Simulation summary

With LAK on r2SCAN geometries, we obtain for an In atom (neighbours O at 2.04, 2.22, 2.23, 2.32 and 2.43 Å; H at 1.80 Å; nearest metal Ga at 2.93 Å; 1.8 Å from the defect) at an O vacancy holding one H (charge +1; as H on metal; the missing O was bonded to 2 In and 1 Zn; nearest metals In at 1.8 Å, Zn at 1.9 Å, In at 2.1 Å, In at 3.3 Å and Zn at 3.4 Å) in amorphous In-Ga-Zn-O (In:Ga:Zn = 3:1:1) (remark: such values missed their lab check, which had only other elements; a learned potential made the glass; includes a lasting rearrangement of the glass) a quadrupole coupling C_Q of ¹¹⁵In of -360 MHz and a field-gradient asymmetry η of 0.50.